Relaxed structures from a DFT study of interstitial H in amorphous Sn-Zn oxide (Sn:Zn = 2:1)

They can include metastable forms and reference structures, such as a clean host or a free molecule. Learned potentials proposed many of the starting structures, and made any amorphous part.

A periodic cell (HO95Sn38Zn19, charge +1), relaxed in r2SCAN:
153
Lattice="12.4077 0 0 0 12.4077 0 0 0 12.4077" pbc="T T T"
Sn 11.615 3.088 0.001
O 6.662 8.609 0.046
O 1.516 10.127 0.15
O 2.966 1.226 0.316
O 12.229 4.988 0.336
O 8.269 1.479 0.607
O 9.153 8.928 0.568
Sn 2.046 8.239 0.713
O 6.259 11.041 0.698
O 5.237 6.015 0.892
O 2.364 6.244 0.913
Sn 10.726 12.136 0.905
Zn 5.236 7.931 1.099
Zn 11.024 8.757 1.117
O 0.629 12.341 1.062
Sn 6.677 0.493 1.381
O 5.288 1.948 1.403
O 10.188 3.611 1.392
O 3.771 9.064 1.383
Sn 7.607 9.747 1.549
O 0.685 2.825 1.594
Sn 10.616 5.588 1.724
Zn 1.373 4.759 1.823
O 7.813 6.662 1.766
O 8.851 11.416 1.883
Sn 1.922 1.352 2.099
O 2.858 11.607 2.136
O 7.303 3.738 2.317
O 10.479 1.078 2.397
Sn 8.839 2.461 2.351
O 11.308 10.626 2.406
Sn 6.362 5.4 2.539
O 10.504 7.486 2.56
O 1.42 8.845 2.567
Sn 0.944 10.871 2.552
O 6.004 9.043 2.712
Sn 4.456 10.419 2.652
O 12.176 5.294 2.86
O 7.452 1.203 3.138
O 5.753 11.839 3.07
Zn 4.986 2.665 3.18
O 8.514 9.276 3.369
O 3.063 2.076 3.512
O 0.792 0.453 3.6
O 9.499 5.287 3.585
Sn 8.703 7.233 3.576
O 4.956 4.544 3.699
O 2.116 4.907 3.735
Sn 9.752 10.821 3.739
Zn 11.675 1.819 3.796
O 6.795 6.645 4.112
O 9.472 2.526 4.379
O 3.956 9.693 4.434
O 3.664 7.123 4.535
Zn 5.456 8.065 4.532
Sn 2.186 8.584 4.523
O 0.913 10.341 4.496
Sn 6.613 0.226 4.741
Sn 0.431 5.474 4.664
O 5.232 1.608 4.853
O 0.544 7.486 4.895
O 8.535 11.876 4.927
O 11.932 3.46 5.11
Sn 3.566 5.152 5.087
O 11.212 0.386 5.193
Sn 9.938 4.279 5.32
Zn 11.159 8.102 5.337
O 10.604 9.996 5.362
Sn 3.334 1.479 5.5
O 9.179 7.598 5.503
O 2.735 12.002 5.523
Sn 0.697 12.05 5.594
Sn 9.437 1.055 5.932
O 11.181 5.858 5.926
O 3.502 3.372 6.034
O 8.147 4.84 6.074
O 5.801 11.349 6.171
O 1.469 5.051 6.334
O 7.434 1.336 6.405
O 1.323 1.553 6.41
O 6.445 8.161 6.418
Zn 3.815 10.644 6.448
O 2.467 9.076 6.454
Sn 8.023 6.702 6.891
Zn 6.951 9.982 6.898
O 9.696 2.809 6.97
Sn 0.703 3.333 6.984
Zn 7.472 3.284 7.042
O 4.068 5.771 7.016
O 0.194 10.946 7.267
O 11.576 8.489 7.443
Sn 10.564 10.338 7.406
O 4.036 1.115 7.514
O 9.936 12.362 7.537
Zn 5.862 0.51 7.626
Zn 5.199 7.326 7.692
O 8.562 10.148 7.809
Zn 4.171 3.084 7.884
Sn 11.588 6.341 7.922
Sn 1.133 9.11 7.861
O 11.723 4.213 8.135
O 9.584 6.475 8.143
O 1.101 6.983 8.099
H 11.228 0.829 8.216
O 6.003 3.376 8.237
O 6.705 6.26 8.318
O 3.387 10.738 8.398
O 2.286 3.798 8.489
Sn 2.777 5.948 8.565
O 11.68 1.557 8.713
O 3.638 7.783 8.693
Zn 3.067 0.155 9.034
Sn 10.126 2.92 9.024
O 8.534 4.221 9.108
O 6.694 12.035 9.055
Sn 8.719 11.825 9.177
O 10.531 10.694 9.436
O 8.907 1.398 9.713
Sn 6.49 4.7 9.682
O 1.446 9.316 9.797
O 11.445 6.351 9.91
Sn 3.64 9.364 9.949
O 5.634 9.474 9.899
O 4.527 5.367 10.011
O 3.631 1.973 10.139
Sn 9.529 5.794 10.243
O 1.532 12.259 10.335
Zn 12.318 0.807 10.437
Sn 2.264 3.425 10.502
O 1.988 5.511 10.517
O 9.022 7.827 10.492
O 10.428 3.799 10.809
Zn 9.613 9.61 10.941
Sn 6.138 11.095 10.915
O 0.585 2.644 10.976
O 8.19 11.036 10.976
O 6.291 3.252 11.126
O 7.587 5.696 11.067
Zn 0.138 9.767 11.142
Zn 7.745 1.93 11.172
O 3.964 11.061 11.192
Zn 0.227 6.274 11.38
O 3.353 7.886 11.486
O 6.052 0.648 11.61
O 11.05 1.151 11.917
Sn 4.724 2.204 11.883
Sn 3.742 5.862 11.862
O 3.433 3.837 12.142
O 11.063 10.535 12.118
Sn 2.351 11.849 12.11
Sn 8.122 7.284 12.225
O 9.853 6.182 12.375
O 0.123 7.993 12.37

A periodic cell (HO95Sn38Zn19, charge +1), relaxed in HSE06:
153
Lattice="12.4077 0 0 0 12.4077 0 0 0 12.4077" pbc="T T T"
Sn 11.622 3.082 0
O 6.692 8.597 0.073
O 1.556 10.125 0.138
O 12.22 4.979 0.344
O 2.978 1.203 0.35
O 8.239 1.476 0.61
O 9.161 8.927 0.567
Sn 2.066 8.25 0.723
O 6.319 11.059 0.677
O 5.219 6.017 0.905
O 2.36 6.255 0.893
Sn 10.766 12.12 0.925
Zn 5.253 7.94 1.104
Zn 11.03 8.742 1.117
O 0.641 12.315 1.086
Sn 6.639 0.514 1.368
O 5.284 1.986 1.39
O 10.194 3.591 1.394
O 3.781 9.056 1.413
Sn 7.621 9.754 1.543
O 0.699 2.814 1.576
Sn 10.611 5.559 1.727
Zn 1.368 4.763 1.824
O 7.817 6.633 1.755
O 8.895 11.387 1.891
Sn 1.908 1.34 2.105
O 2.854 11.592 2.172
Sn 8.84 2.439 2.34
O 7.331 3.74 2.336
O 10.477 1.071 2.388
O 11.329 10.623 2.431
Sn 6.361 5.38 2.52
O 10.489 7.452 2.537
O 1.441 8.863 2.579
Sn 0.955 10.874 2.587
O 6.013 9.078 2.722
Sn 4.445 10.412 2.683
O 12.166 5.28 2.868
O 5.728 11.852 3.046
O 7.446 1.19 3.115
Zn 4.94 2.668 3.184
O 8.523 9.245 3.35
O 3.032 2.063 3.521
O 0.787 0.448 3.61
O 9.511 5.278 3.591
Sn 8.699 7.205 3.559
O 4.944 4.556 3.685
O 2.109 4.94 3.737
Sn 9.742 10.789 3.727
Zn 11.657 1.805 3.806
O 6.791 6.632 4.072
O 9.479 2.518 4.374
Zn 5.46 8.043 4.524
Sn 2.177 8.589 4.543
O 3.937 9.692 4.452
O 0.922 10.351 4.518
O 3.651 7.133 4.56
Sn 6.615 0.228 4.713
Sn 0.422 5.487 4.661
O 5.211 1.579 4.834
O 0.534 7.491 4.886
O 8.549 11.89 4.89
O 11.922 3.474 5.117
Sn 3.557 5.162 5.078
O 11.228 0.413 5.234
Sn 9.942 4.27 5.315
Zn 11.141 8.098 5.359
O 10.585 10 5.364
Sn 3.328 1.488 5.507
O 9.166 7.572 5.482
O 2.713 12.025 5.56
Sn 0.69 12.06 5.608
Sn 9.433 1.055 5.924
O 11.182 5.85 5.935
O 3.519 3.383 6.005
O 8.165 4.841 6.075
O 5.824 11.347 6.135
O 1.466 5.05 6.313
O 7.432 1.335 6.364
O 1.321 1.582 6.414
O 6.459 8.131 6.412
O 2.433 9.082 6.474
Zn 3.791 10.649 6.457
Zn 6.966 9.958 6.841
Sn 8.038 6.689 6.892
O 9.679 2.804 6.971
Zn 7.463 3.276 7.018
Sn 0.697 3.353 6.964
O 4.043 5.77 7.018
O 0.175 10.937 7.259
Sn 10.55 10.352 7.401
O 4.043 1.143 7.507
O 11.553 8.491 7.451
O 9.913 12.366 7.528
Zn 5.852 0.472 7.595
Zn 5.209 7.296 7.7
O 8.556 10.168 7.78
Zn 4.186 3.117 7.855
Sn 11.575 6.319 7.928
Sn 1.088 9.092 7.857
O 11.72 4.199 8.119
O 9.586 6.483 8.146
O 1.081 6.974 8.096
H 11.192 0.824 8.236
O 6.014 3.418 8.231
O 6.726 6.254 8.315
O 3.46 10.764 8.413
O 2.292 3.827 8.485
Sn 2.769 5.966 8.567
O 11.645 1.546 8.73
O 3.645 7.784 8.701
Zn 3.084 0.168 9.048
Sn 10.114 2.913 9.026
O 8.556 4.237 9.135
O 6.688 12.053 9.058
Sn 8.703 11.827 9.161
O 10.498 10.699 9.417
O 8.897 1.396 9.706
Sn 6.495 4.714 9.688
O 1.46 9.338 9.764
O 11.443 6.309 9.909
Sn 3.65 9.374 9.942
O 5.634 9.479 9.941
O 4.545 5.391 10.026
O 3.612 1.984 10.158
Sn 9.531 5.783 10.258
Zn 12.331 0.827 10.442
O 1.542 12.268 10.356
Sn 2.265 3.447 10.487
O 2.002 5.524 10.506
O 9.053 7.809 10.515
O 10.439 3.772 10.809
Zn 9.601 9.623 10.941
O 8.177 11.041 10.946
Sn 6.137 11.113 10.91
O 0.6 2.665 10.979
O 6.281 3.251 11.107
O 7.589 5.709 11.064
Zn 7.735 1.927 11.17
Zn 0.171 9.763 11.159
O 3.966 11.062 11.197
Zn 0.223 6.275 11.394
O 3.36 7.899 11.492
O 6.013 0.655 11.616
Sn 4.713 2.224 11.877
Sn 3.744 5.878 11.857
O 11.083 1.144 11.952
O 3.432 3.852 12.118
O 11.077 10.541 12.12
Sn 2.366 11.849 12.113
Sn 8.144 7.279 12.234
O 9.848 6.148 12.382
O 0.15 8.001 12.376

A periodic cell (O95Sn38Zn19), relaxed in r2SCAN:
152
Lattice="12.4077 0 0 0 12.4077 0 0 0 12.4077" pbc="T T T"
Sn 11.638 3.096 0.017
O 9.869 6.183 0.02
O 6.665 8.604 0.039
O 1.537 10.139 0.103
O 2.975 1.211 0.321
O 12.248 5.008 0.386
O 8.31 1.472 0.599
O 9.155 8.934 0.592
Sn 2.043 8.254 0.713
O 6.237 11.029 0.674
O 5.241 6.029 0.89
O 2.371 6.253 0.931
Sn 10.754 12.163 0.864
Zn 5.228 7.943 1.091
Zn 11.02 8.761 1.141
O 0.631 12.336 1.053
Sn 6.73 0.462 1.37
O 5.308 1.894 1.405
O 10.222 3.609 1.422
O 3.764 9.082 1.38
Sn 7.591 9.746 1.549
O 0.692 2.829 1.627
Sn 10.646 5.589 1.778
O 7.806 6.699 1.783
Zn 1.369 4.782 1.886
O 8.817 11.431 1.867
Sn 1.929 1.346 2.102
O 7.331 3.76 2.218
O 2.851 11.618 2.19
Sn 8.845 2.467 2.349
O 10.483 1.068 2.386
O 11.304 10.637 2.39
Sn 6.377 5.401 2.516
O 10.519 7.497 2.61
O 1.408 8.858 2.564
Sn 0.94 10.887 2.58
O 5.991 9.03 2.706
Sn 4.451 10.427 2.656
O 12.178 5.265 2.959
O 7.434 1.232 3.131
O 5.821 11.784 3.058
Zn 4.986 2.62 3.168
O 8.504 9.29 3.366
O 3.046 2.105 3.513
O 0.778 0.454 3.593
O 4.975 4.512 3.647
O 9.463 5.292 3.585
Sn 8.689 7.247 3.595
Sn 9.75 10.837 3.721
Zn 11.659 1.828 3.813
O 2.112 4.867 3.826
O 6.779 6.632 4.112
O 9.447 2.532 4.375
O 3.951 9.68 4.429
O 3.684 7.102 4.478
Zn 5.455 8.065 4.532
Sn 2.185 8.554 4.514
O 0.912 10.339 4.515
Sn 6.618 0.211 4.734
O 5.194 1.539 4.814
Sn 0.436 5.384 4.794
O 0.579 7.427 4.914
O 8.539 11.891 4.906
Sn 3.639 5.133 5.063
O 11.199 0.378 5.189
O 11.849 3.435 5.185
Sn 9.905 4.295 5.331
Zn 11.172 8.087 5.288
O 10.6 9.984 5.332
Sn 3.306 1.514 5.51
O 9.138 7.628 5.516
O 2.743 12.014 5.516
Sn 0.702 12.073 5.605
Sn 9.434 1.061 5.947
O 11.133 5.915 5.902
O 3.667 3.386 6.042
O 8.12 4.867 6.091
O 5.802 11.329 6.169
O 1.326 1.584 6.334
O 7.404 1.334 6.386
O 6.397 8.156 6.438
O 2.48 9.039 6.44
Zn 3.812 10.634 6.41
O 1.369 4.88 6.501
Sn 7.99 6.73 6.91
Zn 6.945 9.975 6.922
O 9.611 2.821 6.972
O 4.008 5.813 6.984
Zn 7.479 3.288 7.068
Sn 0.493 3.185 7.21
O 0.195 10.955 7.258
O 11.568 8.525 7.416
Sn 10.548 10.355 7.382
O 4.028 1.099 7.529
O 9.851 12.323 7.51
Zn 5.87 0.515 7.604
Zn 5.157 7.313 7.73
Sn 1.141 9.147 7.844
O 8.558 10.077 7.831
Zn 4.177 3.061 7.933
Sn 11.521 6.424 7.92
O 11.532 4.376 8.123
O 1.054 7.017 8.063
O 9.529 6.55 8.177
O 6.017 3.364 8.271
O 6.672 6.251 8.332
O 3.322 10.685 8.359
O 11.87 1.877 8.545
O 2.292 3.752 8.542
Sn 2.665 5.904 8.486
O 3.59 7.725 8.732
Zn 3.061 0.119 9.002
Sn 10.162 2.934 9.011
O 6.703 12.036 9.038
O 8.55 4.229 9.143
Sn 8.732 11.821 9.17
O 10.531 10.685 9.426
O 8.973 1.393 9.722
Sn 6.503 4.699 9.712
O 1.421 9.314 9.793
O 11.437 6.434 9.932
Sn 3.609 9.345 9.943
O 5.603 9.476 9.883
O 4.55 5.331 10.051
Zn 12.322 0.957 10.222
O 3.678 1.974 10.166
Sn 9.548 5.788 10.271
O 1.504 12.316 10.263
Sn 2.322 3.434 10.544
O 1.989 5.518 10.516
O 9.029 7.826 10.524
O 10.458 3.813 10.83
Zn 9.612 9.61 10.93
Sn 6.128 11.099 10.892
O 8.181 11.027 10.962
O 0.652 2.663 11.051
O 7.607 5.696 11.095
Zn 0.115 9.756 11.136
O 3.931 11.105 11.122
Zn 7.795 1.936 11.165
O 6.338 3.245 11.156
Zn 0.219 6.27 11.395
O 3.355 7.896 11.501
O 6.094 0.644 11.597
O 11.102 1.164 11.863
Sn 4.766 2.196 11.894
Sn 3.746 5.871 11.86
Sn 2.298 11.887 12.038
O 11.052 10.536 12.112
O 3.471 3.839 12.187
Sn 8.139 7.285 12.247
O 0.12 8.002 12.391

A periodic cell (HO95Sn38Zn19, charge -1), relaxed in r2SCAN:
153
Lattice="12.4077 0 0 0 12.4077 0 0 0 12.4077" pbc="T T T"
Sn 11.706 3.122 0.025
O 6.67 8.566 0.042
O 9.992 6.294 0.109
O 1.484 10.174 0.178
O 2.951 1.158 0.382
O 12.285 5.033 0.45
O 8.323 1.444 0.581
O 9.172 8.968 0.593
O 6.167 11.016 0.643
Sn 2.038 8.261 0.711
Sn 10.768 12.181 0.82
O 5.176 6.023 0.943
O 2.355 6.247 0.927
Zn 5.204 7.922 1.102
Zn 10.995 8.592 1.144
O 0.571 12.342 1.055
Sn 6.741 0.435 1.347
O 3.761 9.12 1.325
O 5.303 1.864 1.355
O 10.283 3.57 1.444
Sn 7.536 9.729 1.527
O 0.711 2.829 1.615
Sn 10.693 5.547 1.848
O 7.827 6.7 1.764
O 8.706 11.426 1.832
Zn 1.365 4.781 1.944
O 7.433 3.801 1.984
Sn 1.853 1.292 2.126
Sn 8.85 2.461 2.335
O 11.249 10.586 2.293
O 2.787 11.609 2.274
O 10.425 0.982 2.42
Sn 6.396 5.353 2.421
Sn 0.886 10.834 2.55
O 1.396 8.816 2.563
O 10.559 7.474 2.716
O 5.947 9.018 2.693
Sn 4.417 10.43 2.654
O 5.844 11.746 3.019
O 7.366 1.304 3.105
Zn 4.871 2.516 3.11
O 12.184 5.184 3.084
O 8.456 9.244 3.324
O 2.94 2.097 3.522
O 5.017 4.407 3.532
O 0.656 0.4 3.601
O 9.441 5.243 3.558
Sn 8.649 7.195 3.588
Sn 9.686 10.805 3.63
Zn 11.562 1.775 3.899
O 2.131 4.815 3.898
O 6.737 6.561 4.037
O 3.696 7.112 4.245
O 9.469 2.544 4.369
O 3.928 9.7 4.434
Zn 5.463 8.044 4.502
Sn 2.202 8.538 4.503
O 0.862 10.292 4.492
Sn 6.591 0.216 4.694
O 5.079 1.433 4.724
O 8.52 11.912 4.796
Sn 3.783 5.163 4.922
Sn 0.505 5.3 4.925
O 0.643 7.356 4.93
Zn 11.219 8.053 5.096
O 10.6 9.986 5.218
O 11.845 3.404 5.288
Sn 9.895 4.333 5.342
O 11.151 0.446 5.363
O 9.268 7.57 5.416
Sn 3.241 1.506 5.52
O 2.689 11.991 5.54
Sn 0.641 12.019 5.602
O 3.694 3.413 5.934
O 11.198 5.871 5.934
Sn 9.325 1.052 5.972
O 5.809 11.313 6.142
O 8.234 5.091 6.154
O 7.318 1.345 6.304
O 1.257 1.528 6.263
O 6.328 8.159 6.333
O 2.424 9.074 6.436
Zn 3.792 10.633 6.41
O 4.032 5.987 6.742
O 1.342 4.782 6.764
Zn 6.934 9.977 6.852
O 9.527 2.807 6.997
Sn 8.137 7.095 7.029
Zn 7.643 3.63 7.236
O 0.036 10.936 7.242
Sn 0.341 3.008 7.267
Sn 10.344 10.171 7.275
O 11.522 8.481 7.353
O 9.349 12.008 7.38
O 4.086 1.144 7.481
O 8.537 9.211 7.459
Zn 5.917 0.494 7.556
Zn 4.457 3.105 7.69
Zn 5.229 7.297 7.742
Sn 1.031 9.186 7.801
Sn 11.564 6.371 7.928
O 1.04 7.079 7.998
O 11.467 4.304 8.182
Sn 2.655 5.958 8.248
O 9.618 6.522 8.249
O 6.173 3.445 8.346
O 6.794 6.355 8.35
O 3.351 10.733 8.363
O 11.569 1.68 8.538
H 1.487 2.731 8.633
O 3.597 7.724 8.651
O 3.352 4.191 8.785
Zn 3.117 0.15 9.032
O 6.727 11.893 8.955
Sn 10.106 2.961 9.076
O 8.57 4.271 9.179
O 10.25 10.584 9.291
Sn 8.719 11.942 9.314
O 1.374 9.339 9.749
O 8.883 1.46 9.788
Sn 6.539 4.823 9.806
Sn 3.561 9.317 9.902
O 5.559 9.445 9.91
O 11.536 6.429 9.954
Zn 12.313 1.003 10.214
O 3.567 1.77 10.203
O 1.406 12.258 10.239
Sn 2.33 3.426 10.309
Sn 9.654 5.809 10.319
O 4.947 5.871 10.325
O 1.98 5.527 10.454
O 9.053 7.819 10.54
O 10.474 3.85 10.881
Sn 6.061 11.079 10.891
O 0.673 2.7 11.016
Zn 9.566 9.62 10.969
O 8.124 11.044 11.024
O 3.871 11.087 11.107
Zn 7.71 2.038 11.236
O 6.247 3.278 11.163
O 7.785 5.605 11.215
Zn 0.123 9.746 11.164
Zn 0.334 6.242 11.411
O 6.074 0.639 11.533
O 3.228 7.925 11.465
Sn 3.707 5.873 11.826
O 11.1 1.221 11.864
Sn 4.692 2.157 11.861
O 11.02 10.67 11.928
O 3.457 3.819 11.998
Sn 2.244 11.903 11.991
Sn 8.181 7.278 12.267
O 0.11 8.017 12.39

A periodic cell (HO95Sn38Zn19, charge -1), relaxed in HSE06:
153
Lattice="12.4077 0 0 0 12.4077 0 0 0 12.4077" pbc="T T T"
Sn 11.703 3.119 0.024
O 9.994 6.259 0.106
O 6.707 8.554 0.07
O 1.526 10.179 0.14
O 2.954 1.144 0.4
O 12.28 5.021 0.458
O 8.29 1.441 0.587
O 9.186 8.965 0.594
O 6.226 11.029 0.625
Sn 2.057 8.285 0.713
Sn 10.815 12.169 0.837
O 2.356 6.275 0.921
O 5.168 6.036 0.952
Zn 5.226 7.939 1.107
Zn 11.008 8.588 1.149
O 0.585 12.313 1.079
Sn 6.703 0.453 1.336
O 5.293 1.893 1.349
O 3.774 9.126 1.341
O 10.272 3.562 1.434
Sn 7.555 9.738 1.524
O 0.721 2.815 1.591
Sn 10.689 5.524 1.848
O 7.842 6.659 1.753
Zn 1.359 4.785 1.945
O 8.744 11.399 1.852
O 7.428 3.784 2.047
Sn 1.846 1.283 2.127
Sn 8.849 2.44 2.326
O 11.268 10.59 2.322
O 2.781 11.6 2.304
O 10.433 0.994 2.392
Sn 6.39 5.344 2.409
O 1.419 8.848 2.569
Sn 0.892 10.848 2.596
O 10.546 7.439 2.684
O 5.956 9.053 2.703
Sn 4.402 10.425 2.682
O 5.801 11.77 2.994
O 7.368 1.277 3.087
Zn 4.851 2.528 3.122
O 12.177 5.172 3.085
O 8.466 9.209 3.307
O 2.925 2.08 3.525
O 4.997 4.429 3.527
O 0.654 0.398 3.611
O 9.457 5.231 3.566
Sn 8.654 7.167 3.571
Sn 9.677 10.77 3.628
Zn 11.541 1.76 3.907
O 2.116 4.829 3.909
O 6.741 6.554 4.002
O 3.679 7.115 4.274
O 9.468 2.531 4.362
O 3.904 9.696 4.446
Zn 5.465 8.022 4.489
Sn 2.189 8.537 4.518
O 0.864 10.302 4.52
Sn 6.588 0.212 4.668
O 5.067 1.414 4.719
O 8.521 11.904 4.771
Sn 3.764 5.163 4.921
Sn 0.487 5.301 4.925
O 0.635 7.354 4.92
Zn 11.204 8.041 5.142
O 10.584 9.981 5.225
O 11.826 3.414 5.298
Sn 9.895 4.318 5.341
O 11.146 0.447 5.38
O 9.252 7.555 5.398
Sn 3.236 1.509 5.522
Sn 0.631 12.031 5.618
O 2.67 12.007 5.573
O 3.697 3.412 5.918
O 11.192 5.87 5.94
Sn 9.31 1.041 5.96
O 5.824 11.303 6.107
O 1.246 1.544 6.244
O 8.257 5.096 6.155
O 7.314 1.318 6.27
O 6.34 8.13 6.321
Zn 3.772 10.634 6.417
O 2.395 9.07 6.451
O 4.01 5.974 6.742
O 1.319 4.792 6.751
Zn 6.949 9.951 6.784
O 9.508 2.787 6.992
Sn 8.152 7.09 7.027
O 0.023 10.925 7.236
Sn 0.345 3.015 7.269
Zn 7.655 3.66 7.262
Sn 10.336 10.174 7.274
O 11.509 8.477 7.358
O 8.547 9.199 7.429
O 9.33 11.999 7.365
Zn 5.91 0.469 7.521
O 4.086 1.16 7.478
Zn 4.441 3.124 7.695
Zn 5.236 7.265 7.73
Sn 0.999 9.172 7.797
Sn 11.556 6.346 7.932
O 1.022 7.071 8.015
O 11.448 4.292 8.161
Sn 2.648 5.977 8.247
O 6.157 3.499 8.339
O 6.813 6.355 8.348
O 9.622 6.525 8.256
O 3.415 10.747 8.374
O 11.567 1.69 8.538
H 1.471 2.716 8.622
O 3.61 7.72 8.657
O 3.275 4.192 8.761
Zn 3.126 0.164 9.035
O 6.72 11.926 8.966
Sn 10.106 2.956 9.07
O 8.578 4.267 9.186
O 10.225 10.592 9.273
Sn 8.708 11.949 9.295
O 1.392 9.363 9.718
O 8.895 1.452 9.783
Sn 6.543 4.834 9.812
Sn 3.578 9.328 9.891
O 5.566 9.455 9.949
O 11.536 6.381 9.951
Zn 12.333 1.029 10.213
O 3.563 1.812 10.222
Sn 2.336 3.459 10.337
O 4.929 5.832 10.324
Sn 9.656 5.799 10.325
O 1.43 12.285 10.253
O 1.996 5.545 10.476
O 9.091 7.808 10.563
O 10.47 3.832 10.875
Sn 6.066 11.102 10.885
O 0.67 2.742 11.002
Zn 9.554 9.636 10.971
O 8.118 11.057 10.994
O 6.254 3.278 11.15
O 3.885 11.102 11.099
Zn 7.712 2.027 11.23
O 7.786 5.626 11.2
Zn 0.148 9.751 11.168
Zn 0.331 6.248 11.427
O 6.045 0.649 11.544
O 3.245 7.946 11.468
Sn 3.705 5.897 11.829
O 11.135 1.216 11.889
Sn 4.695 2.185 11.86
O 11.033 10.676 11.934
O 3.466 3.841 12.009
Sn 2.271 11.905 11.987
Sn 8.213 7.275 12.277
O 0.136 8.032 12.395

A periodic cell (HO95Sn38Zn19, charge +1), relaxed in r2SCAN:
153
Lattice="12.4077 0 0 0 12.4077 0 0 0 12.4077" pbc="T T T"
Sn 11.625 3.063 0.011
O 9.947 6.211 0.011
O 6.665 8.572 0.01
O 1.506 10.161 0.13
O 2.903 1.19 0.36
O 12.309 4.931 0.398
O 8.327 1.464 0.591
O 9.149 8.939 0.585
O 6.192 11.027 0.63
Sn 2.052 8.262 0.695
O 5.223 6.029 0.844
O 2.362 6.261 0.917
Sn 10.739 12.147 0.859
Zn 5.189 7.943 1.046
Zn 11 8.674 1.129
O 0.574 12.3 1.118
Sn 6.736 0.445 1.333
O 3.763 9.162 1.287
O 5.267 1.839 1.385
O 10.229 3.564 1.428
Sn 7.525 9.721 1.51
O 7.823 6.634 1.735
O 0.54 2.7 1.805
Sn 10.628 5.553 1.779
O 8.763 11.405 1.811
Zn 1.372 4.791 1.893
O 7.341 3.75 2.092
Sn 1.887 1.237 2.162
O 11.257 10.542 2.324
O 2.786 11.62 2.319
Sn 8.825 2.454 2.369
O 10.445 0.996 2.455
Sn 6.349 5.355 2.453
O 10.503 7.465 2.619
O 1.437 8.82 2.561
Sn 0.884 10.81 2.582
O 5.935 8.977 2.66
Sn 4.425 10.415 2.664
O 12.165 5.24 2.944
O 5.889 11.689 3.02
O 7.383 1.248 3.099
Zn 4.871 2.586 3.127
O 8.415 9.24 3.331
Zn 11.785 2.099 3.54
O 9.448 5.23 3.545
O 2.929 2.087 3.563
O 4.938 4.47 3.583
Sn 8.649 7.18 3.56
Sn 9.667 10.757 3.615
O 0.577 0.405 3.719
O 2.117 4.862 3.78
O 6.744 6.58 4.032
O 9.443 2.535 4.397
O 3.954 9.658 4.435
O 3.677 7.075 4.488
Zn 5.461 8.027 4.506
Sn 2.202 8.529 4.53
O 0.909 10.285 4.518
Sn 6.607 0.189 4.687
O 5.116 1.422 4.686
Sn 0.447 5.379 4.766
O 8.597 11.962 4.785
O 0.581 7.416 4.881
Sn 3.636 5.108 5.048
O 11.872 3.431 5.139
Zn 11.193 8.102 5.169
O 10.639 10.077 5.238
Sn 9.892 4.337 5.34
O 9.267 7.586 5.392
Sn 3.326 1.477 5.546
O 2.768 11.971 5.539
Sn 0.755 12 5.635
O 11.191 5.863 5.922
O 11.322 0.649 5.975
Sn 9.285 1.104 5.954
O 3.735 3.359 5.999
O 8.205 5.071 6.146
O 5.86 11.315 6.158
O 7.302 1.398 6.302
O 6.345 8.154 6.342
O 1.413 1.542 6.432
O 1.444 4.868 6.431
Zn 3.85 10.589 6.424
O 2.46 9.051 6.452
H 11.48 0.886 6.932
Zn 6.973 9.97 6.887
O 9.55 2.837 6.998
O 4.049 5.759 6.99
Sn 8.135 7.076 7.014
Sn 0.566 3.191 7.144
Zn 7.53 3.565 7.139
Sn 10.375 10.197 7.303
O 0.108 10.915 7.261
O 11.567 8.478 7.359
O 9.326 12.031 7.376
O 4.105 1.117 7.533
O 8.584 9.201 7.464
Zn 5.944 0.528 7.58
Zn 5.199 7.271 7.662
Sn 1.092 9.143 7.831
Zn 4.226 3.103 7.885
Sn 11.597 6.391 7.913
O 1.107 7.003 8.043
O 11.638 4.323 8.141
O 9.632 6.48 8.203
O 6.042 3.437 8.285
O 6.772 6.365 8.364
O 3.369 10.709 8.354
O 11.775 1.765 8.467
O 2.319 3.747 8.517
Sn 2.736 5.92 8.515
O 3.643 7.737 8.696
Zn 3.114 0.133 9.007
Sn 10.191 2.988 8.998
O 6.753 11.936 8.979
O 8.562 4.237 9.152
O 10.303 10.631 9.305
Sn 8.746 11.973 9.324
Sn 6.513 4.787 9.713
O 8.982 1.488 9.769
O 1.415 9.319 9.777
O 11.502 6.411 9.935
Sn 3.613 9.345 9.91
O 5.606 9.473 9.913
O 4.539 5.365 10.024
Zn 12.306 0.953 10.192
O 3.643 1.923 10.185
O 1.473 12.305 10.22
Sn 9.593 5.811 10.256
Sn 2.306 3.415 10.513
O 1.993 5.498 10.509
O 9.043 7.823 10.515
O 10.48 3.822 10.829
Sn 6.1 11.11 10.888
O 0.643 2.631 11.042
Zn 9.565 9.615 10.96
O 8.164 11.071 11.031
O 7.666 5.665 11.123
O 3.901 11.131 11.088
Zn 7.792 2.084 11.224
O 6.289 3.304 11.156
Zn 0.122 9.718 11.154
Zn 0.232 6.237 11.428
O 6.105 0.67 11.548
O 3.328 7.891 11.469
Sn 3.722 5.861 11.843
O 11.096 1.147 11.859
Sn 4.749 2.192 11.884
O 11.031 10.596 11.993
Sn 2.26 11.895 11.991
O 3.444 3.823 12.165
Sn 8.161 7.27 12.243
O 0.119 7.998 12.393
